First-principles data

rev-vdW-DF2 predicts that ZrTaSeTe3 in P3m1, No. 156 has an electronic DOS in a window of about ±0.2 eV centered on the Fermi energy of 0.530 states/eV per atom. PBEsol gives Cs2PbCl4Br2 in I4/mmm, No. 139 (constrained to the Cs2GeCl4Br2 lattice) a wavenumber of the lowest-lying optical phonon at the Brillouin zone centre (negative if imaginary) of 34.82 cm^-1. GFN1-xTB (tight binding) gives GeSiC in P3m1, No. 156 an electronic DOS in a window of about ±0.2 eV centered on the Fermi energy of 0.184 states/eV per atom. r²SCAN gives TlAgSe in P4/nmm, No. 129 a calculated minimum direct band gap of 1.036 eV. r²SCAN gives ZnTiO3 in Cmc21 (remark: without LO-TO splitting) a maximum zone-center phonon frequency (no LO-TO splitting) of 775 cm^-1. PBEsol gives KAgO2 in C2/c, No. 15 (under biaxial strain of +1.5% in the (001) plane) a static εr of 6.5. r²SCAN gives SrAg2Al3 in P6/mmm, No. 191 a volume of 20.2 Å³/atom. WC gives AuZn2Ga in P4/mmm, No. 123 an electronic DOS in a window of about ±0.2 eV centered on the Fermi energy of 0.280 states/eV per atom. HSE06 predicts that Zn6S5Se in P3m1, No. 156 has a calculated minimum direct band gap of 2.779 eV. HSE06 predicts that InAl7As5Bi3 in R3m, No. 160 has a calculated band-gap energy of 0.43 eV. PET-OMat-S (machine-learned potential) predicts that WSn in P6/mmm, No. 191 has an E_form of 0.41 eV/atom. HSE06 predicts that Sn3CGe2 in I-4m2 has a K0 of 72 GPa.